Simulation summary

| formula | space group | system | method | remark | result |
|---|---|---|---|---|---|
| aqueous Si-H bond oxidation with AcOOH as the oxidant in the SiH(GeH$_{3}$)(OH)-H cluster used to model SiGe | - | 3 more waters included explicitly, 1 mol dm⁻³ etchant, oxidation proceeds stepwise | ωB97M-V/SMD//B3LYP-D4 | this method missed its lab check; in ωB97M-V/SMD it lies below a neighboring minimum, so is no barrier from that side | Gibbs free energy of the first transition state (Si-O bond formation and 2 H transfers) relative to the separated reactants at 25 °C 66.3 kJ mol⁻¹; ΔG(separated reactants → TS2) at 25 °C with 2 H transfers in TS2 63.4 kJ mol⁻¹ |
| β-Ga$_{2}$O$_{3}$ | C2/m, #12 | carbon interstitial defect (C$_{i}$), charge +1, spin 1/2, about C1 symmetry, nucleus: Ga with 3 O at 1.82 to 1.86 Å and 1 C at 1.89 Å, 1.89 Å from the atom with the most spin | r2SCAN on HSE06 geometries | this charge is never the stable one; the isotropic part lacks core polarization; in a test radical the isotropic part was over 25% off the all-electron value | Fermi contact term for ⁶⁹Ga -127 MHz; dipolar hyperfine coupling T(⁶⁹Ga) (A∥ = A$_{iso}$ + 2T) 12.4 MHz |
| OH-terminated α-cristobalite SiO$_{2}$(101) with 4.9 single Si-OH groups per nm² | - | band of the B-O stretch of O bonded to B and Si (mixed with the B-O stretch of O bonded to B and Hf; one mode per cell) at the reacting site after the step B-O-H* + HfCl4 → B-O-HfCl3* + HCl (earlier: BCl3 binds at O-H and loses Cl as HCl, then H2O replaces the grafted group's Cl with OH, releasing HCl (twice)), 1.6 nm² surface cell | r2SCAN+rVV10 | not checked against measurements; the product may have lower forms | IR intensity per cell with the field normal to the surface 360 km/mol |
| gas-phase oxidative addition of HF to RhCl(PF₃) to form RhHClF(PF₃) | - | - | CCSD(T)//ωB97X-D3(BJ) | the same calculation in ωB97M-V missed its lab check on activation energies; its basis overbinds saddles with such heavy atoms, so the barrier is probably too low | activation enthalpy ΔH‡ at 298 K for the singlet pathway from isolated reactants 10.3 kJ mol⁻¹ |
| bare Pd(111) | - | C atom (bonded to H and 2 O) of intact adsorbed HCOOH, coverage 0.95 per nm² | RPBE ΔSCF on r2SCAN+rVV10 geometries | - | C 1s binding energy (referenced to the Fermi level, calibrated to one measured line) 287.35 eV |
| sublimation of 2 HgI$_{2}$(s) to Hg$_{2}$I$_{4}$(g) | - | layer structure, SG P42/nmc, 8 f.u./primitive cell | rev-vdW-DF2 | this method missed its lab check on differences between like compounds; probably too high, as the crystal has no thermal expansion or disorder | entropy of sublimation at 298 K and 1 bar 214 J/(mol K) |
| gaseous YCl2Br | - | name: bromodichloroyttrium | G0W0@ωB97X-D3(BJ)//ωB97X-D3(BJ) | not checked against measurements | E$_{B}$ of occupied level 7 (numbered from the HOMO, degenerate levels grouped) 23.3 eV; E$_{B}$ of occupied level 8 (numbered from the HOMO, degenerate levels grouped) 24.2 eV; E$_{B}$ of occupied level 9 (numbered from the HOMO, degenerate levels grouped) 34.3 eV |
| hydroxylated hexagonal-phase La$_{2}$O$_{3}$ (0001) (OH coverage = 10.0 nm⁻²) | - | reaction OH* + NH3 → NH2* + H2O (surface group's replacement), 1.20 nm² supercell | r2SCAN+rVV10 | not checked against measurements; a higher saddle may lie on the way; a lower path may exist; the path ends above the lowest product, and the step's own rise may be far lower; the product isn't quite the equation's; the saddle covers only a later part of the step | max(E$_{j}$ − E$_{i}$) over all states i and later states j of the reaction path, including the desorbed state 2.29 eV |
| gaseous Co(O2CH)2 | - | name: bis(formato)cobalt | binary-encounter-Bethe (BEB) theory on Hartree-Fock orbitals with an ωB97M-V threshold | not checked against measurements | Maxwell-averaged electron ionisation rate coefficient ⟨σv⟩ at T$_{e}$ = 2 eV 7e-17 m³/s |
| NH$_{2}$NH on ruthenium(0001) with a chd precoverage of 1.3 per nm² | - | 1.59 nm² cell, chd: 1,3-cyclohexadiene | optB88-vdW//rev-vdW-DF2 | the same calculation in rev-vdW-DF2 missed its lab check on clean surfaces; the search may have missed a lower arrangement of the layer; the clean surface's cell may differ in width | shift in adsorption energy vs. the clean surface (positive if weaker) 0.24 eV |
| RhSi | Pnma, #62 | magnesium-on-silicon substitution (Mg$_{Si}$), element-rich limits at μ$_{i}$ = μ$_{i}$(pure element) or where a vacancy formation energy reaches zero, other compounds neglected | PBEsol on r2SCAN geometries | not checked against measurements | dissolution energy of Mg from bulk Mg (Rh-rich) -0.16 eV; dissolution energy of Mg from bulk Mg (Si-rich) 1.61 eV |
| NbAs | I4$_{1}$md, #109 | freestanding 1.13-nm-thick (112)-oriented thin film, thickness: 10 atomic layers, non-equivalent faces, top termination: Nb, top-side adsorbate: O (ordered, 3.2 atoms/nm²), T = 300 K, J ∥ [1-10] | RPBE on rescaled r2SCAN geometries | not checked against measurements; functionals differ widely on its moments | G$_{ball}$/W 1.69 G₀/nm; Sharvin conductance per unit area 0.115 ×10¹⁵ S/m²; ballistic G/A as a fraction of the bulk value 1.91; ratio of electrical conductivity to that of the bulk for a common constant relaxation time 0.533; ballistic conductance normalized to the clean-film value in the same crystallographic direction 0.866 |
| alpha-quartz GeO2 | P3121 | Mo on Ge's site, with the pure elements as reservoirs | HSE06 | a hybrid suits this metal reservoir poorly; not checked against measurements | formation energy for E$_{F}$ in the middle of the band gap -0.03 eV |
| Sb at the Mo(110)/TiN(111) coincidence interface with Ti-terminated TiN | - | 1 solute per 0.98 nm², 14:13 surface unit cell match, twist angle 0.8°, TiN strain 0.2% and -2.7% | RPBE | not checked against measurements; an idealized interface, with no sites tried inside the TiN | E$_{seg}$,min (from a bulk Mo substitutional site, negative if bound) -0.90 eV |
| dissociation of adsorbed CCHCHC into adsorbed CHCHC and adsorbed carbon on the Si-terminated hexagonal MoSi$_{2}$(10-11) surface | - | - | optB88-vdW//rev-vdW-DF2 | the same calculation in rev-vdW-DF2 missed its lab check | activation energy (E$_{a}$) relative to the adsorbed reactant state 1.51 eV |
| gas-phase ligand-exchange reaction VCl₄ + SiH₂Cl₂ → VHCl₃ + SiHCl₃ | - | - | transition-state theory with Eckart tunneling on r2SCAN-D4//ωB97X-D3(BJ) | not checked against measurements | log10(k$_{∞}$/cm³ molecule⁻¹ s⁻¹) at 100 °C -27.4; log10(k$_{∞}$/cm³ molecule⁻¹ s⁻¹) at 200 °C -24.7; log10(k$_{∞}$/cm³ molecule⁻¹ s⁻¹) at 300 °C -22.9; log10(k$_{∞}$/cm³ molecule⁻¹ s⁻¹) at 400 °C -21.6 |
| fully OH-capped Si(111) (1:1 ratio of OH to top-layer Si) | - | etch step (*Si)3Si(OH) + HF(g) + HF(g) → (*Si)3SiF + HF(g) + H2O(g) (HF replacing OH, with a second HF as the proton's relay), cell area 1.15 nm² | transition-state theory on HSE06-D3(BJ)//r2SCAN+rVV10 with a CCSD(T) cluster correction | r2SCAN+rVV10 missed its lab check on barriers; a higher saddle may lie on the way | log10 of the elementary-step rate constant in s⁻¹ from the adsorbed state at T = 25 °C -8.7; log10 of the elementary-step rate constant in s⁻¹ from the adsorbed state at T = 250 °C 0.5; log10 of the elementary-step rate constant in s⁻¹ from the adsorbed state at T = 600 °C 5.4 |
| hydroxylated bixbyite Y2O3(111), with 3.1 bridging OH per nm² | - | Al atom (in C2H6Al; bonded to 2 C, and to 2 O of the surface) of the adsorbed product of the step O-H* + AlMe3 → O-AlMe2* + CH4, coverage 0.52 per nm² | HSE06 ΔSCF on r2SCAN+rVV10 geometries | its lab check passed, but had no case like this; its calibration, in a metal, may not carry over; the product may have lower forms | Al 2p3/2 binding energy (referenced to the vacuum level of the adsorbate-free surface, calibrated to one measured line) 76.52 eV |
| amorphous indium zinc oxide with an atomic In:Zn ratio of 1:1 | - | In atom (bonded to 6 O; 3.44 Å from the defect) at interstitial H (charge +1; as a hydroxyl; nearest metals Zn at 2.5 Å, Zn at 2.5 Å, In at 2.6 Å, Zn at 2.9 Å and Zn at 2.9 Å) | HSE06 on r2SCAN geometries | such values missed their lab check, which had only other elements; a learned potential made the glass | quadrupole coupling constant C_Q of ¹¹⁵In -190 MHz |
| perovskite phase of KNbO$_{3}$ | - | 0% biaxially strained (110) film, R3m structure, pseudo-cubic axes a ≤ b, single-domain fixed-strain response at 0 K | LDA | the same calculation in r2SCAN+rVV10 missed its lab check; the cell is polar, so this may be a frozen ferroelectric's response; one mode may be slightly unstable | minimum eigenvalue of the total (electronic + ionic) dielectric tensor 48.9; middle eigenvalue of ε$_{static}$ 86.2; static dielectric constant κ along the highest-permittivity principal axis 86.8 |
| a 4-layer stack of GaSe in AbbA BccB CbbC AccA stacking | - | sites lettered from the bottom, anions in capitals | HSE06 on r2SCAN+rVV10 geometries | not checked against measurements | layer 1 contribution to the CBM (layers counted from the bottom) 19 %; layer 2 contribution to the CBM (layers counted from the bottom) 31 %; layer 3 contribution to the CBM (layers counted from the bottom) 31 %; layer 4 contribution to the CBM (layers counted from the bottom) 19 % |
| interfacial diffusion of Hf along the Ti-terminated Cu(111)–TiN(111) coincidence boundary | - | 4:3 heterointerface supercell, azimuthal angle 30°, misfit strain of -2.4% and -2.4% accommodated in TiN | PBEsol | the same calculation in r2SCAN missed its lab check; an idealized interface | E$_{segr}$ vs the solute in its ground-state site in bulk Cu (<0 = bound) -0.04 eV |
| a-HfO$_{2}$ with F coverage of 6.7 nm⁻² | - | surface Hf atom (bonded to 5 O and F, and to N of the adsorbate; 3.3 Å below the adsorbate-free surface's top heavy atom) beside intact adsorbed Hf(NMe2)4, surface coverage 0.84 nm⁻² | r2SCAN on r2SCAN+rVV10 geometries | one small patch, and a learned potential made the glass; the surface is metastable, as it has a lower form | ground-state Bader charge of Hf 2.64 e; final-state Bader charge of Hf, including the core-hole charge 2.77 e |
| AlH2(N(CH3)3) adsorbed on Al/Cu-terminated η2-CuAl(001) (axes b < c < a) | - | - | r2SCAN+rVV10//rev-vdW-DF2 | the same calculation in rev-vdW-DF2 missed its lab check | formation energy (reference phases: Al(s), CH$_{4}$(g), NH$_{3}$(g), H$_{2}$(g)) 1.07 eV |
| AlN | - | platinum-on-aluminum substitution (Pt$_{Al}$), total spin moment of 3 μB in the 0 charge state and 2 μB in the -1 charge state | HSE06 | such values missed their lab check | E(q = 0, R$_{eq}$ of q = -1) − E(q = 0, R$_{eq}$ of q = 0) 0.62 eV; Huang–Rhys factor in charge state 0, starting from the geometry of charge state -1 17; effective phonon energy at charge 0, 0/-1 configuration coordinate 28 meV; E(q = -1, R$_{eq}$ of q = 0) − E(q = -1, R$_{eq}$ of q = -1) 0.61 eV; Huang–Rhys factor in charge state -1, starting from the geometry of charge state 0 16; effective phonon energy at charge -1, 0/-1 configuration coordinate 28 meV |
| amorphous-phase Nb$_{2}$O$_{5}$ | - | reaction Nb-O + HF → Nb-F + H-O of one molecule with one Nb-O bond, prior to gas exposure, at one typical 1.83 Å bond between the Nb to be attacked (bound to 5 O) and the leaving O (bound to 2 Nb, bond angle 136°) | r2SCAN+rVV10 | a learned potential made the glass | Bader effective charge of the Nb being attacked 2.83 e; Bader charge of the leaving oxygen -1.10 e |
| adsorbate-free Nb(110) surface | - | ordered monolayer of the phosphonic acid C12H27O3P (R-PO(OH)2 → RPO3H* + ½ H2, R = dodecyl), 4.34 molecules/nm², 1 per cell | optB88-vdW on rev-vdW-DF2 geometries | not checked against measurements | energy change per molecule on reaction of the gas with the uncoated surface (negative if energy is released) -4.51 eV |
| step in which adsorbed CH$_{2}$CHCHCH$_{2}$ and adsorbed O react to give adsorbed CH$_{2}$CHCHCH and adsorbed OH on Ir(100) | - | - | optB88-vdW//rev-vdW-DF2 | the same calculation in rev-vdW-DF2 missed its lab check | activation energy relative to the separately adsorbed reactants 1.10 eV |
| ScCl$_{3}$ + In(CH$_{3}$)$_{3}$ → Sc(CH$_{3}$)Cl$_{2}$ + In(CH$_{3}$)$_{2}$Cl (gas-phase ligand exchange) | - | - | ωB97X-D3(BJ) | - | ΔS$_{r}$(T = 298 K, P = 1 bar) 14.1 J/(mol K); ΔZPE_rxn -2.5 kJ mol⁻¹ |
| amorphous multicomponent oxide with In, Ga and Zn cations in a mole ratio of 3:2:1 | - | Ga atom (bonded to 4 O; 3.75 Å from the defect) at an O vacancy holding one H (charge -1; as H on metal; the missing O was bonded to 2 In and 1 Ga; nearest metals Ga at 1.9 Å, In at 2.3 Å, In at 2.3 Å, In at 3.3 Å and In at 3.5 Å) | r2SCAN | such values missed their lab check; a learned potential made the glass; it may ionize in a larger cell; metals trap two of the electrons, and in HSE06 such forms are almost never as stable as charge +1 | nuclear quadrupole coupling constant C_Q of ⁷¹Ga 8.1 MHz; electric field gradient asymmetry parameter 0.83 |
| amorphous multicomponent oxide with In, Ga and Zn cations in a mole ratio of 3:1:1 | - | Zn atom (bonded to 5 O; 3.82 Å from the defect) at an O vacancy (charge +2; the missing O was bonded to 2 In and 2 Zn; nearest metals In at 2.0 Å, In at 2.2 Å, Zn at 2.6 Å, Zn at 2.9 Å and Zn at 3.1 Å) | r2SCAN | such values missed their lab check; a learned potential made the glass; includes a lasting rearrangement of the glass; the sign means little, as η is near 1 | ⁶⁷Zn NMR quadrupolar coupling parameter C_Q 13.8 MHz; electric field gradient asymmetry parameter 0.93 |
| the reaction CH3CH(CH)NCHCNC(CH3)CH3* → CH3C(CH3)NCCHN* + CH3CHCH* on Co/Si-terminated CoSi2(110) | - | - | harmonic transition-state theory on rev-vdW-DF2 | this method missed its lab check on barriers | 200 °C forward rate constant, log10(k/s⁻¹) 6.2; 300 °C forward rate constant, log10(k/s⁻¹) 7.5; 400 °C forward rate constant, log10(k/s⁻¹) 8.4; common logarithm of the rate constant of the back reaction in s⁻¹ per site, at 300 °C and unit coverages 2.9 |